Simulation summary

## Pb₂MnBr₆ (space group C2/m)
r²SCAN+U+rVV10 results
electron effective mass m* (in-plane): 0.53 mₑ
n-type DOS effective mass: 0.82 mₑ
N_C (300 K): 1.8e+19 per cm³
energy distance to the next-lowest conduction band with the same spin orientation: 0.31 eV
hole effective mass: 5.0 mₑ
in-plane effective mass of holes: 3.9 mₑ

## KAg₂VCl₆ (space group R3)
r²SCAN+U+rVV10 shifted to the HSE06 gap results
real part of the refractive index at 589 nm with the electric field perpendicular to c: 1.98
real part of the refractive index for E ∥ c at 589 nm: 1.91

## CuAuSe2S2 (space group P21/m)
r2SCAN meta-GGA results
n-type DOS effective mass: 0.73 mₑ
N_C (300 K): 1.6e+19 per cm³
spacing of the two lowest CBs: 0.79 eV
hole effective mass: 0.70 mₑ
valence band DOS mass: 1.0 mₑ
valence-band effective DOS at room temperature: 2.6e+19 per cm³

## ScNi₅Al₂ (space group I4/mmm)
r2SCAN meta-GGA results
density of states at the Fermi level: 0.33 per eV per atom

## Ta₂V₃Fe (space group R3̄m)
r2SCAN meta-GGA results
Bader volume averaged over Ta sites: 17.1 Å3
Bader volume averaged over V sites: 12.2 Å3
Bader volume averaged over Fe sites: 15.6 Å3

## BaAsSe2 (space group C2)
HSE06 hybrid DFT results
theoretical lowest direct bandgap: 1.99 eV
theoretical band gap including spin-orbit coupling: 1.90 eV

## WCrRh6 (space group P4/mmm)
r2SCAN meta-GGA results
unscreened Drude plasma energy: 5.69 eV
minimum unscreened plasma energy over polarizations: 5.57 eV
lowest volume plasmon energy E_p: 9.59 eV
negative of the ratio of the real to the imaginary part of the permittivity at 633 nm: 0.09
total solar absorptance of an opaque surface: 30 %
visible transmittance T_vis at a film thickness of 10 nm: 9 %

## C17H18O3 (space group P-1)
r²SCAN+rVV10 results
volume: 8.9 A^3/atom

## C18H20CuN6O8 (space group P-1)
r²SCAN+rVV10 results
magnetization M: 0.02 μ_B/atom

## La2CuAg (space group Pmc21)
r2SCAN meta-GGA results
elastic stiffness constant C44: 9.5 GPa
elastic stiffness constant C55: 21.4 GPa
elastic stiffness constant C66: 15.3 GPa

## Sn₂Se₃S (space group Pm)
r²SCAN+rVV10 results
pressure derivative of the band gap: -31.8 meV/GPa
theoretical change in band gap per unit volumetric strain: 0.78 eV
theoretical direct band gap deformation potential ∂E_g,dir/∂ln V: 0.76 eV
bulk modulus under hydrostatic loading: 24.6 GPa

## Hf₂Rh₄Pt₂B (space group I4/mmm)
r2SCAN meta-GGA results
Hf 5d projected DOS at the Fermi level (states/eV per Hf atom): 0.061
Rh 4d projected DOS at the Fermi level (states/eV per Rh atom): 0.86
Pt 5d projected DOS at the Fermi level (states/eV per Pt atom): 0.55
B 2p projected DOS at the Fermi level (states/eV per B atom): 0.060